Calculated properties

With B3LYP-D4/C-PCM with 12 explicit outer waters, we obtain for [SbF(OH)2(H2O)](aq) (singlet seesaw complex) a mean distance from antimony to the coordinated fluorine atoms of 2.081 Å, a mean bond length ⟨Sb–OH⟩ of 2.011 Å, a Sb–water bond distance (avg.) of 2.451 Å, a count of donated hydrogen bonds to outer-sphere water of 4 and a number of H-bonds accepted by the solute from the outer waters of 4. With B3LYP-D4/C-PCM with 12 explicit outer waters, we obtain for [SbF2(OH)(H2O)2](aq) (square pyramidal, singlet) (remark: a structure keeps a stray imaginary mode) a mean distance from antimony to the coordinated fluorine atoms of 2.093 Å, a mean bond length ⟨Sb–OH⟩ of 1.994 Å, a Sb–water bond distance (avg.) of 2.527 Å, a count of donated hydrogen bonds to outer-sphere water of 5 and a number of H-bonds accepted by the solute from the outer waters of 4.